At the PW91 level, γ-N4Si3 (remark: doubtful: it includes the strain energy of another functional's geometry) shows a ΔE relative to P63/m of 122.8 meV per atom.

According to r2SCAN, phenacite-type Ge3N4 (relaxed from P63) (remark: doubtful: it includes the strain energy of another functional's geometry) has a ΔE relative to P63/m of -0.03 meV per atom.